1. rutile titania (P4$_2$/mnm), point defect Mo$_\text{Ti}$, charge 0, spin 1, about C2h symmetry, nucleus: Ti with 6 O at 1.93 to 2.00 Å, 3.59 Å from the atom with the most spin, mean of 2 alike: DD-PBE0 on HSE06 geometries (remark: hardly checked against measurements for such a metal) isotropic ⁴⁷Ti hyperfine coupling a -1.98 MHz, axial ⁴⁷Ti hyperfine coupling b (A∥ = a + 2b) -0.33 MHz